[DFT (r2SCAN)] rhombohedral Ba₂Lu₄O₉Sr (R3): formation energy = -3.54 eV atom⁻¹
[DFT (r2SCAN)] orthorhombic Ba₂Cl₆Sr (Immm): formation energy = -2.91 eV atom⁻¹
[r2SCAN+SOC] TiTa2Nb2 (C2/m): formation energy = 0.02 eV atom⁻¹
[hybrid DFT (HSE06)] monoclinic CdCsCuSSe (C2/m): formation energy = -0.85 eV atom⁻¹
[hybrid DFT (HSE06)] cubic ordered Mo₃Sb₀.₅As₀.₅ (Pm3̄): formation energy = 0.04 eV atom⁻¹
[SevenNet-0+D3(BJ) (machine-learned potential)] Rb4GaI5 (I4): formation energy = -1.53 eV atom⁻¹
[TM] orthorhombic Au₂Co₃Ru₄ (Fmm2) (remark: not the ground state; doubtful: it includes the strain energy of another functional's geometry): formation energy = 0.27 eV atom⁻¹
[DFT (LDA)] orthorhombic CsKMgS₄Sn (I222) (remark: doubtful: it includes the strain energy of another functional's geometry): formation energy = -1.13 eV atom⁻¹
[DFT-PBEsol] Sc2Te (C2/m): formation energy = -0.79 eV atom⁻¹
[DFT (r2SCAN)] Co4Pd2PtMn2 (C2/m) (remark: doubtful: it includes the strain energy of another functional's geometry): formation energy = -0.10 eV atom⁻¹
[SevenNet-0 (machine-learned potential)] orthorhombic BCCa₂Co₂ (Imma): formation energy = -0.24 eV atom⁻¹
[r2SCAN+D3(BJ)] orthorhombic Cu₂S₂Se₂V (Cmm2): formation energy = -0.54 eV atom⁻¹
[hybrid DFT (HSE06)] Fe3PtPd2 (Pmmm) (remark: doubtful: it includes the strain energy of another functional's geometry): formation energy = -0.38 eV atom⁻¹
[DFT-PBEsol] hexagonal Pb₂Pd₆Sc (P6̄2m): formation energy = -0.42 eV atom⁻¹
[SevenNet-l3i5 (machine-learned potential)] Nb6AlSn (Pm-3): formation energy = -0.18 eV atom⁻¹
[DFT-PBEsol] perovskite GaLuO₃: formation energy = -2.77 eV atom⁻¹
[DFT (r2SCAN)] Li4Cd4TiAg (P4/m): formation energy = -0.04 eV atom⁻¹
[DFT-PBEsol] rhombohedral AuBiSn₂ (R3̄m): formation energy = -0.07 eV atom⁻¹
[hybrid DFT (HSE06)] orthorhombic Cu₂LaO₂SSbSe (Imm2): formation energy = -1.49 eV atom⁻¹
[PET-OMat-S (machine-learned potential)] In4Al2N3AsP2 (R3): formation energy = -0.08 eV atom⁻¹
[rev-vdW-DF2] tetragonal Ag₂SnY₂ (P4/mbm) (remark: doubtful: it includes the strain energy of another functional's geometry): formation energy = -0.49 eV atom⁻¹
[r2SCAN-L] A15 Nb3Pt (Pm-3n): formation energy = -0.39 eV atom⁻¹
[r2SCAN+rVV10] trigonal Hf₆NO (P3̄1c) (remark: doubtful: it includes the strain energy of another functional's geometry): formation energy = -1.29 eV atom⁻¹
[PET-MAD-S 1.6+D3(BJ) (machine-learned potential)] monoclinic ordered In₀.₂₅Al₀.₇₅As₀.₇₅Sb₀.₂₅ (Cm): formation energy = -0.44 eV atom⁻¹
[DFT-PBEsol] triclinic Br₃I₃IrLi₂ (P1) (remark: doubtful: it includes the strain energy of another functional's geometry): formation energy = -0.87 eV atom⁻¹
[r2SCAN+D3(BJ)] Ba3Sr2CaPd3Ag3 (C2): formation energy = -0.40 eV atom⁻¹
[optPBE-vdW] monoclinic Cs₄NiO₄ (C2/m) (remark: doubtful: it includes the strain energy of another functional's geometry): formation energy = -1.24 eV atom⁻¹
[SevenNet-l3i5+D3(BJ) (machine-learned potential)] trigonal CuF₆Rh (P3̄1c): formation energy = -1.49 eV atom⁻¹
[PET-OMat-S (machine-learned potential)] tetragonal MoNb₂Zn (P4/mmm): formation energy = -0.05 eV atom⁻¹
[SOGGA] orthorhombic GePbSi₄Sn₆ (C222): formation energy = 0.16 eV atom⁻¹
[DFT-PBEsol] TaVGe (P4/nmm): formation energy = -0.42 eV atom⁻¹
[SevenNet-0 (machine-learned potential)] hexagonal CrV₅ (P6₃/mmc): formation energy = 0.04 eV atom⁻¹